r²SCAN+rVV10 run on β-Si3N4(0001) with 6.0 NH2 and 6.0 NH per nm², reaction N-SiCl3* + H → N-SiCl2* + HCl (ligand's removal by a hydrogen atom; following N-H* + SiCl4 → N-SiCl3* + HCl; the grafted Si is bonded to one NH of the surface), 1.50 nm² cell (remark: not checked against measurements; a lower path may exist) finished: activation barrier from the adsorbed state = 0.59 eV, energy of the transition state above the separated reactants = 0.48 eV, reverse barrier from the adsorbed products = 0.41 eV, overall energy barrier including desorption (largest rise from any state to a later one) = 0.59 eV
rev-vdW-DF2//r²SCAN+rVV10 run on clean Ru(0001) surface, reaction Zr(NMe2)4 → Zr(NMe2)3* + NMe2* (Zr(NMe2)4 = tetrakis(dimethylamido)zirconium), surface cell area 1.01 nm² (remark: r2SCAN+rVV10 missed its lab check on barriers; crowded by its periodic images) finished: Ea from the adsorbed state = 0.65 eV, saddle-point energy relative to the isolated reactants = -2.71 eV
rev-vdW-DF2//r²SCAN+rVV10 run on H-terminated Si(001)-(2×1) under +1.5% biaxial strain, reaction SiH4(g) + H* → SiH3* + H2(g) (exchange with a surface group; the molecule's Si atom gives one of its own H atoms to the leaving group, and takes the surface's) at a surface Si atom, 2.44 nm² supercell (remark: not checked against measurements) finished: activation barrier from the adsorbed state = 2.31 eV, energy of the transition state above the separated reactants = 2.09 eV, reverse barrier from the adsorbed products = 2.33 eV, overall energy barrier including desorption (largest rise from any state to a later one) = 2.31 eV
HSE06-D3(BJ)//r²SCAN+rVV10 run on α-cristobalite SiO2(101) with 4.9 single silanols per nm², reaction O-SiMe3* + AlCl3 → O-AlCl2* + SiMe3Cl (inhibitor's displacement; following O-H* + SiMe3(NMe2) → O-SiMe3* + HNMe2; the grafted Si is bonded to one O of the surface), 1.63 nm² cell (remark: not checked against measurements; a higher saddle may lie on the way; other bonds change too) finished: activation barrier from the adsorbed state = 1.37 eV, energy of the transition state above the separated reactants = -0.35 eV, reverse barrier from the adsorbed products = 1.15 eV, overall energy barrier including desorption (largest rise from any state to a later one) = 1.39 eV
RPBE//r²SCAN+rVV10 run on Ge(110) surface with all other surface sites capped by H, reaction Sb(CH3)3(g) → Sb(CH3)2* + CH3* (dissociative adsorption) at two bonded surface atoms (bare Ge and bare Ge), 1.36 nm² supercell (remark: r2SCAN+rVV10 missed its lab check on barriers; a higher saddle may lie on the way) finished: activation barrier from the adsorbed state = 1.60 eV, energy of the transition state above the separated reactants = 1.46 eV, energy barrier of the reverse step = 2.30 eV
RPBE//r²SCAN+rVV10 run on clean Pt(111) surface, etch step NF3(g) → F (on 1 Pt) + NF2 (on 1 Pt) (NF3 breaking its N-F bond), 1.07 nm² supercell (remark: not checked against measurements; its electronic state is in doubt) finished: intrinsic activation energy (relative to the adsorbed reactant) = 0.33 eV, ΔETS (relative to the separated reactants) = 0.82 eV, Eb,rev = 1.37 eV, overall energy barrier (largest energy rise from any state to any later state) = 0.82 eV
RPBE//r²SCAN+rVV10 run on H:Si(001)-2×1, reaction GaCH3(g) + H* → GaH(CH3)* (insertion in a surface bond) at a surface Ge atom next to Si, cell area 2.36 nm² (remark: not checked against measurements) finished: Ea (from the adsorbed state) = 0.73 eV, ΔETS (vs. separated reactants) = 0.70 eV, Ea (reverse) = 1.47 eV
rev-vdW-DF2//r²SCAN+rVV10 run on bare Mo(110), reaction Mo(PhEt)2 → C16H19Mo* + H* (by C-H scission; Mo(PhEt)2 = bis(ethylbenzene)molybdenum) at a full inhibitor layer of bis(dimethylamino)dimethylsilane (bound by SiMe2(NMe2)2 → SiC6H17N2* + ½ H2; 2.0 per nm²), 1.54 nm² cell (remark: not checked against measurements; the inhibitors move aside, over an unknown barrier) finished: Ea from the adsorbed state = 1.53 eV